GGA-PBEsol gives BaHfO6SrTi (Pmmm) a density of 6.919 g/cm³, a mean distance to the nearest neighbour of 2.156 Å, a lattice constant a of 4.052 Å, a lattice constant b of 5.692 Å, a lattice constant c of 5.695 Å and a mean distance from Ti to its 6 nearest neighbours of 1.982 Å.

GGA-PBEsol gives AgTh2 (I4/mcm) a density of states within about 0.2 eV of the Fermi level of 1.238 states/eV per atom, a shear modulus (Hill average) of 29.40 GPa, a Young's modulus (Hill average) of 78.83 GPa, an elastic constant C11 of 120.4 GPa, an elastic constant C12 of 70.54 GPa and an elastic constant C13 of 60.93 GPa.

r²SCAN gives a neutral boron antisite on the ruthenium site (B_{Ru}) in B2Ru (Pmmn) (simulation box of 24 atoms) a mean outward shift of the defect site's first shell of neighbours of -0.074 Å and a largest shift of a host atom of 0.123 Å.

GGA-PBEsol gives GeO4Si(100) (P21) (d_slab = 4.4 Å) a computed smallest direct gap of 4.319 eV.